First-principles data

intermetallic TiPdSn (F$\bar{4}$3m), on the lattice of HfPdSn
functional: WC
computed smallest direct gap: 1.070 eV

potassium barium bismuth oxide KBa$_2$BiO (P4/mmm), on the lattice of KBa2SbO
functional: HSE06
computed smallest direct gap: 0.721 eV

scandium indium aluminum nitride Sc$_2$In$_2$AlN$_5$ (R$\bar{3}$m), at 3 GPa
functional: r²SCAN
computed smallest direct gap: 2.403 eV

KNaTiF6 (P312), +3% biaxial strain in the (10-10) plane, other dimensions held
functional: DD-RSH-CAM
computed smallest direct gap: 12.71 eV

Mg5S4Te (R3m)
functional: M08-SO
computed smallest direct gap: 3.434 eV

Cd$_5$HgS$_4$Se$_2$ (P3m1)
functional: B3PW91
computed smallest direct gap: 1.706 eV

yttrium vanadium oxide YVO$_4$ (P4/nbm)
functional: HSE06
computed smallest direct gap: 3.743 eV
experiment: YVO4 (I41/amd): optical gap = 4.0 eV (approximate absorption edge)

ordered Ga$_{0.4}$Al$_{0.6}$As (R3m)
functional: SG4
computed smallest direct gap: 1.083 eV